Ba- and Nb-codoped o-HfO2 (Pca2₁), Ba at 6.25% and Nb at 12.5% of the cation sublattice, zero stress, one Hf26Nb4Ba2O64 special quasirandom structure (SQS); PBEsol (remark: not checked against measurements); Hill bulk modulus 182 GPa; Hill shear modulus 94 GPa
Si–N bond cleavage in the silicon nitride cluster model Si(NH2)(OH)2-N(SiH3)2 by two HF molecules in aqueous solution, 1 M pre-complexed etchant, +3 explicit H2O, associative route; ωB97M-V/SMD//B3LYP-D4 (remark: this method missed its lab check; the change with temperature is unreliable; probably overstates the barrier, as another protonated group would leave first; ωB97M-V's Si-N barriers are far below those from measured etch rates); Gibbs energy barrier at 80 °C (largest rise from the reactants or any minimum reached first) 41.4 kJ/mol; log10 of the Eyring rate per bond in s⁻¹ (80 °C, 1 mol/L of preassociated etchant) 6.7
titanium diboride (TiB2) [P6/mmm], vacancy-mediated migration of beryllium, substitutional on the Ti site, paired with a Ti vacancy, chemical potentials limited by the elemental phases or spontaneous vacancy formation, competing compounds neglected; r²SCAN (remark: this method missed its lab check; may not be converged with the cell's size; diffusion in real samples may be far faster); activation energy of diffusion with equilibrium vacancies (Ti-rich) 9.98 eV; activation energy of diffusion with equilibrium vacancies (B-rich) 6.61 eV
single Al adatom on Si(100)-(2×1), with one OH and one H on each dimer, and every OH on the same side of the row; HSE06+D3(BJ)//r2SCAN+rVV10 (remark: the same calculation in r2SCAN+rVV10 missed its lab check on metal adatoms; the adatom is only metastable, as it can react with the surface; may depend on the cell and k-mesh); adsorption energy from the free atom (negative if bound) -1.819 eV